DFT results

When Li2Ba2SbBi [P-6m2] is calculated with PBE0, the calculated band gap is 1.85 eV.
We ran LAK on RuPt2Au [#123] and found that its calculated band gap is 0.00 eV.
When TaHfV2N4 [#25] (in the unit cell of TaNbV2N4) is calculated with r2SCAN, the calculated band gap is 0.00 eV.
We ran r²SCAN+SOC on TaRh2Zn [#123] and found that its calculated band gap is 0.00 eV.
When Cd2HgSe3 [#8] is calculated with r²SCAN+rVV10, the calculated band gap is 0.28 eV.
When KTaF6 [#225] (in the unit cell of RbTaF6) is calculated with r2SCAN, the calculated band gap is 7.22 eV.
We ran optB88-vdW on TiZrSnSe6 [#146] and found that its calculated band gap is 0.00 eV.
We ran HSE06 on AgHfPO5 [#15] and found that its calculated band gap is 4.68 eV.
We ran PBEsol+U on GdIr3Pt2 [#65] and found that its calculated band gap is 0.00 eV.
When B2NP [P-4m2] (+1.5% biaxial strain in the (110) plane) is calculated with GW (G0W0@r²SCAN), the calculated band gap is 2.20 eV.
We ran LDA on In4Sn4BiSb3 [#215] and found that its calculated band gap is 0.00 eV.
When Y2PtSi [#38] is calculated with HISS, the calculated band gap is 0.00 eV.